Computed values

monoclinic Al₄AsB₂N₄P [No. 8] | GGA-PBEsol (remark: without LO-TO splitting) | ω_max(Γ): 796 1/cm
tetragonal Al₄Cu₃Rh [No. 123] | SOGGA (remark: without LO-TO splitting) | ω_max(Γ): 372 1/cm
rhombohedral Cl₆NiSr [No. 166] | PET-MAD-S 1.6 (machine-learned potential) (remark: without LO-TO splitting) | ω_max(Γ): 349 1/cm
Ti2SiGe3 [P3m1] | r²SCAN (remark: without LO-TO splitting) | ω_max(Γ): 368 1/cm
orthorhombic AlAsGa₃Sb₃ [No. 25] | GGA-PBEsol (remark: without LO-TO splitting) | ω_max(Γ): 331 1/cm
tetragonal GeLaPd [No. 109] | r²SCAN (remark: without LO-TO splitting) | ω_max(Γ): 225 1/cm
rhombohedral Cd₄HgS₂Te₃ [No. 160] | MACE-MPA-0 (machine-learned potential) (remark: without LO-TO splitting) | ω_max(Γ): 248 1/cm
tetragonal HgP₂ [No. 98] | GGA-PBEsol (remark: without LO-TO splitting) | ω_max(Γ): 449 1/cm
triclinic BiInO₈Ta₂ [No. 2], (001)-plane biaxial strain: -1.6% | HSE (remark: without LO-TO splitting) | ω_max(Γ): 885 1/cm
trigonal S₃Se₃Sn₂Zr [No. 156], +0.75% axial strain in the [11-20] direction | rVV10 (remark: without LO-TO splitting) | ω_max(Γ): 304 1/cm
Sc3GaO [Pm-3m], on the lattice of Sc3FeO | GGA-PBEsol (remark: without LO-TO splitting) | ω_max(Γ): 549 1/cm
cubic AlPtTi₆ [No. 200] | PET-MAD-S 1.6 (machine-learned potential) (remark: without LO-TO splitting) | ω_max(Γ): 294 1/cm
monoclinic BiO₃Sc [No. 9], (001)-plane biaxial strain: +3% | PET-OMAD-S (machine-learned potential) (remark: without LO-TO splitting) | ω_max(Γ): 628 1/cm
monoclinic GeO₄Sr₂ [No. 11], 6 GPa | r²SCAN (remark: without LO-TO splitting) | ω_max(Γ): 779 1/cm
tetragonal Cd₂SeTe [No. 122], 1 GPa | HSE (remark: without LO-TO splitting) | ω_max(Γ): 184 1/cm
trigonal Al₃In₃P₂Sb₄ [No. 156], 3 GPa | GGA-PBEsol (remark: without LO-TO splitting) | ω_max(Γ): 434 1/cm
tetragonal Ba₂I₂MgSe₂ [No. 139] | SevenNet-0 (machine-learned potential) (remark: without LO-TO splitting) | ω_max(Γ): 249 1/cm
BaHfAs2O8 [C2/m], at 8 GPa | r²SCAN (remark: without LO-TO splitting) | ω_max(Γ): 961 1/cm
orthorhombic Ca₃S₂SrTe₂ [No. 65], (001)-plane biaxial strain: +0.75% | GGA-PBEsol (remark: without LO-TO splitting) | ω_max(Γ): 260 1/cm
monoclinic HgPb₃Te₆Zn₂ [No. 12], using the Pb₃Sn₂HgTe₆ cell parameters | GGA-PBEsol (remark: without LO-TO splitting) | ω_max(Γ): 170 1/cm
cubic GaLiRh₂ [No. 225] | PET-OMat-S (machine-learned potential) (remark: without LO-TO splitting) | ω_max(Γ): 425 1/cm
L10 CoPt [No. 123], -2.4% axial strain in the [110] direction | MACE-MPA-0 (machine-learned potential) (remark: without LO-TO splitting) | ω_max(Γ): 194 1/cm
Rb2CaThO4 [P2/m] | GGA-PBEsol (remark: without LO-TO splitting) | ω_max(Γ): 520 1/cm
cubic AlPd₂V [No. 225], using the VNi₂Al cell parameters | GGA-PBEsol (remark: without LO-TO splitting) | ω_max(Γ): 385 1/cm
monoclinic K₂Na₂O₄Sn [No. 12] | SevenNet-l3i5+D3(BJ) (machine-learned potential) (remark: without LO-TO splitting) | ω_max(Γ): 503 1/cm
orthorhombic O₂Ti₃VZr₂ [No. 44], -1.2% axial strain in the [010] direction | r²SCAN (remark: without LO-TO splitting) | ω_max(Γ): 536 1/cm
W3Mo5 [Im-3m] | r²SCAN (remark: without LO-TO splitting) | ω_max(Γ): 270 1/cm
tetragonal Co₂La₂PbSi [No. 99], using the La₂Co₂GeSi cell parameters | GGA-PBEsol (remark: without LO-TO splitting) | ω_max(Γ): 383 1/cm
rhombohedral CoIr₄ [No. 166] | r²SCAN (remark: without LO-TO splitting) | ω_max(Γ): 272 1/cm
trigonal CHf₂N₃Zr₂ [No. 164] | GGA-PBEsol (remark: without LO-TO splitting) | ω_max(Γ): 699 1/cm
orthorhombic CdCuTiZn [No. 47], using the TiCuZnAl cell parameters | HSE (remark: doubtful: it relaxed to a cell whose proportions differ from the given one's by over 8%; without LO-TO splitting) | ω_max(Γ): 293 1/cm
TaRhPtCu [F-43m] | HSE (remark: without LO-TO splitting) | ω_max(Γ): 194 1/cm